DFT results

3R graphite (carbon), substitutional Li, on 1 of 50 sublattice sites / LDA (remark: doubtful: it includes the strain energy of another functional's geometry) / substitution energy 6.98 eV
Fe₄GaAl₃ [Pmmm, #47], Co-for-Fe substitution (next to 8 Al), on 1 of 16 sublattice sites / r2SCAN (remark: doubtful: it includes the strain energy of another functional's geometry) / substitution energy -0.89 eV
YZrN₂ [R3̄m, #166], Ti-for-Zr substitution, on 1 of 7 sublattice sites / WC (remark: doubtful: it includes the strain energy of another functional's geometry) / substitution energy 0.71 eV
MoAl₅ [P6₃22, #182], Sn-for-Al substitution (site 2 of 3), on 1 of 30 sublattice sites / PBEsol / substitution energy 0.92 eV
Y2ScInN4 [Pmm2], C substituting for N (next to 3 In, 2 Sc and 1 Y), 1 in 16 / r2SCAN / substitution energy 3.44 eV
HfZr4NbN6 [P3m1], P substituting for N (site 6 of 6), 1 in 18 / MACE-MPA-0 (machine-learned potential) / substitution energy 1.22 eV
NaCl-type hafnium carbide, Ag-for-Hf substitution, on 1 of 16 sublattice sites / r2SCAN / substitution energy 7.48 eV
Cd5ZnS2Se4 [Cm], Sb substituting for Se (site 3 of 4), 1 in 12 / r2SCAN / substitution energy 2.62 eV
MoAlB₄ [Immm, #71], C-for-B substitution, on 1 of 16 sublattice sites / r2SCAN / substitution energy 1.62 eV
Ge2SeTe [R3m], Br substituting for Te, 1 in 7 / r2SCAN / substitution energy 0.47 eV
YPd₆Sb₄ [P6̄m2, #187], P-for-Sb substitution (6-fold site), on 1 of 12 sublattice sites / GAM / substitution energy 0.38 eV
ScHfZr₆ [Amm2, #38], vanadium-for-Hf substitution, on 1 of 4 sublattice sites / r2SCAN / substitution energy 1.12 eV
Mo2SSe3 [Pmm2], Fe substituting for Mo (site 3 of 4), 1 in 8 / LDA (remark: doubtful: it includes the strain energy of another functional's geometry) / substitution energy 2.51 eV
LiLaPtSn [F-43m], Au substituting for Pt, 1 in 8 / PBEsol / substitution energy 0.96 eV
PtPd₉Ag₂ [P4/mmm, #123], Cd-for-Ag substitution, on 1 of 4 sublattice sites / HSE06 / substitution energy -1.38 eV
Hg₃ZnTe₄ [I4̄2m, #121], Cu-for-Hg substitution (site 1 of 2), on 1 of 12 sublattice sites / HSE06 (remark: doubtful: it includes the strain energy of another functional's geometry) / substitution energy 0.71 eV
delafossite silver indium oxide [R3̄m, #166], Pd-for-In substitution, on 1 of 7 sublattice sites / r2SCAN / substitution energy 3.87 eV
Mg₂Co₂Ge [C2/m, #12], Zn-for-Ge substitution, on 1 of 6 sublattice sites / PET-OMat-S (machine-learned potential) / substitution energy 0.65 eV
copper(III) fluoride, O-for-F substitution in a sheet, on 1 of 24 sublattice sites / SevenNet-0 (machine-learned potential) / substitution energy 2.44 eV
AgZn₂GaSe₄ [I4̄2m, #121], Cl-for-Se substitution, on 1 of 16 sublattice sites / r2SCAN+D4 (remark: doubtful: it includes the strain energy of another functional's geometry) / substitution energy 0.96 eV
In₆GaP₅As₂ [Cm, #8], Te-for-As substitution (site 1 of 2), on 1 of 6 sublattice sites / SOGGA11 (remark: doubtful: it includes the strain energy of another functional's geometry) / substitution energy 0.37 eV
Sc₃C₂ [P3̄m1, #164], S-for-C substitution, on 1 of 14 sublattice sites / HSE06 / substitution energy -3.21 eV
gamma2-Mn₅Al₈, Co-for-Mn substitution (next to 6 Al and 6 Mn), on 1 of 10 sublattice sites / r2SCAN / substitution energy -0.25 eV
Sr₂InSbO₆ [C2/m, #12], F-for-O substitution (3-fold site), on 1 of 18 sublattice sites / HSE06 (remark: doubtful: it includes the strain energy of another functional's geometry) / substitution energy 0.21 eV